| Compound | Case | Theory | Remark | O 1s XPS binding energy referred to the vacuum level of the surface before adsorption and calibrated to a single measured peak [eV] | O 1s core-level shift with respect to the substrate line [eV] | O 1s initial-state shift vs. the substrate line [eV] | Final-state contribution to the O 1s core-level shift relative to the substrate peak [eV] |
|---|---|---|---|---|---|---|---|
| dried a-SiO2 slab with a free OH coverage of 1.4 nm⁻² and strained Si exposed at the surface | surface O atom (bonded to 3 Si; 3.7 Å below the adsorbate-free surface's top heavy atom) beside intact adsorbed TaCl5, adsorbate coverage of 0.69 per nm² | r2SCAN ΔSCF on r2SCAN+rVV10 geometries | its lab check passed, but had no case like this; one small patch, and a learned potential made the glass; the surface is metastable, as it has a lower form; at best metastable, as a reacted form is lower; a bond of the surface opens | 539.57 | 1.40 | 1.99 | -0.59 |